Calculated properties

Within PBEsol, the band of the Hf-O stretch of OH bonded to Hf (one mode per cell) at the reacting site after the step Hf-O-H* + AlMe3 → Hf-O-AlMe2* + CH4 (earlier: HfCl4 binds at O-H and loses Cl as HCl, then H2O replaces the grafted group's Cl with OH, releasing HCl (three times)) on α-cristobalite SiO₂(101) surface with 4.9 single silanol groups per nm² (1.6 nm² cell) (remark: such values missed their lab check in r2SCAN+rVV10; the product may have lower forms; less sure, as it couples to atoms that were held) is found to have a harmonic vibrational frequency of 604 cm⁻¹.